{"formula": "Pb2 Se1 Te2 Zn1", "sg": "I-4m2", "xc": "HISS", "electron effective mass [m0]": 0.49}
{"formula": "Al1 Nb1 W2", "sg": "P4_2/mmc", "xc": "TM", "enthalpy of formation [eV per atom]": -0.14}
{"formula": "FrCsIn2S4", "sg": "C2", "xc": "HSE06 hybrid DFT", "remark": "doubtful: it includes the strain energy of another functional's geometry", "excess enthalpy over a mechanical mixture of C2/c FrInS2 and C2/c CsInS2 [meV per atom]": 1.003}
{"formula": "ScCu4Ga", "sg": "F-43m", "xc": "PET-OMat-S (machine-learned potential)", "wavenumber of the lowest-lying optical phonon at the Brillouin zone centre (negative if imaginary) [1/cm]": 77.40}
{"formula": "Bi1 La1 Na2 S4", "sg": "P2/m", "xc": "PET-OMat-S (machine-learned potential)", "V/N [Å^3/atom]": 25.1}
{"formula": "molybdenum", "sg": "Im-3m", "case": "(111) biaxial strain, ε = +1.6%", "xc": "r2SCAN meta-GGA", "remark": "doubtful", "strain energy [meV per atom]": 10.68}
{"formula": "C7 Si1", "sg": "R3m", "xc": "r2SCANh+SOC", "V/N [Å^3/atom]": 6.8}
{"formula": "Hf2 N2 Se1", "sg": "P6_3/mmc", "xc": "r2SCAN+D3(BJ)", "wavenumber of the lowest-lying optical phonon at the Brillouin zone centre (negative if imaginary) [1/cm]": 53.28, "mean high-frequency relative permittivity": 8.602, "directionally averaged long-wavelength refractive index": 2.933, "extraordinary minus ordinary refractive index": 0.108}